First-principles data

Within r2SCAN + SOC, hole-type charge carriers in beta-gallium(II) sulfide (space group P6₃/mmc, No. 194) is found to have a Seebeck coefficient at 300 K (doping 1e+21 per cm³) of 29 μV/K.

Within r2SCAN with HSE06 band edges, a manganese atom occupying an yttrium lattice site in wakefieldite (YVO4) (at the allowed chemical potentials that minimize its formation energy) (remark: further charges may be stable) is found to have a formation energy with Fermi level at valence band top (charge +3) of -0.85 eV and a formation energy with Fermi level at valence band top (charge 0) of 1.64 eV.

Within r²SCAN, the 197Au Mössbauer spectrum of La₄AuAl (space group P2₁/m, No. 11) is found to have a quadrupole splitting (Au) of 3.54 mm/s, a field gradient Vzz (Au) of 32.2 ×10²¹ V/m² and a field gradient's asymmetry (Au) of 0.48.

A native Ti interstitial (Tiᵢ) in TiSnO₄ (space group I4₁md, No. 109) was studied in r2SCAN with HSE06 band edges (remark: further charges may be stable), where its transition level below conduction band (+4/+3) equals 0.53 eV.

ordered CdSnSb₁.₅As₀.₅ (space group C2, No. 5) was studied in r2SCAN+rVV10, where its rms displacement along one axis at 0 K (Cd) equals 0.048 Å, its rms displacement along one axis at 0 K (Sn) equals 0.041 Å, its rms displacement along one axis at 0 K (Sb) equals 0.042 Å and its rms displacement along one axis at 0 K (As) equals 0.045 Å.

Within G0W0 from PBE, chalcopyrite copper indium telluride (geometry from r2SCAN plus rVV10 nonlocal correlation) is found to have a computed band gap of 0.79 eV. In experiments on it, the band gap is 0.96 eV (chalcopyrite, 300 K).

a-Ga₉Se₈₂S₉ was studied in r²SCAN, where its static dielectric constant equals 9.127.

Within MS2, bixbyite In2O3 (space group Ia-3) is found to have a computed least direct gap of 1.26 eV. Experiment gives In2O3 (Ia-3) a band gap of 2.7 eV.

Within r2SCAN with HSE06 band edges, a Sb atom occupying a Pb lattice site (Sb_Pb) in Rb₂Li₁₄Pb₃O₁₄ (space group Immm, No. 71) (Wyckoff position 2c at (0.5, 0.5, 0), growth conditions giving the defect its lowest formation energy) (remark: further charges may be stable) is found to have a formation energy with Fermi level in mid gap of 0.19 eV.

Within r2SCAN+rVV10 with HSE06 band edges, AgInSe₂(110) on Sb₂TeSe₂(0001) (remark: this method missed its lab check) is found to have a valence offset (film less substrate) of -0.68 eV and a conduction offset (film less substrate) of -0.13 eV.

Within r²SCAN, NaAlGe (space group P4/nmm, No. 129) is found to have a longitudinal speed of sound of 4.92 km/s and a transverse speed of sound of 2.90 km/s.

Within HSE06 + SOC, mobile electrons in LaY₃(BO₃)₄ (space group R32, No. 155) is found to have a highest power factor over relaxation time (300 K) of 4.0 ×10¹⁰ W/(m K² s), a highest power factor over relaxation time (600 K) of 8.2 ×10¹⁰ W/(m K² s) and a highest power factor over relaxation time (900 K) of 13 ×10¹⁰ W/(m K² s).

α-krypton difluoride was studied in r2SCAN+rVV10 shifted to the HSE06 gap, where its Abbe number equals 31.

Mg₆PtIn (space group R-3m, No. 166) was studied in r²SCAN, where its field gradient Vzz (Pt) equals 2.37 ×10²¹ V/m² and its field gradient's asymmetry (Pt) equals 0.00.

Within r2SCAN+rVV10 with HSE06 band edges, cubic CdSe(110) on KBiS₂(10-14) (remark: this method missed its lab check) is found to have a conduction offset (film less substrate) of -0.05 eV.

Within r²SCAN, a PtSi/AlGaSb₂(001) Schottky contact is found to have an interface energy of 0.37 J/m².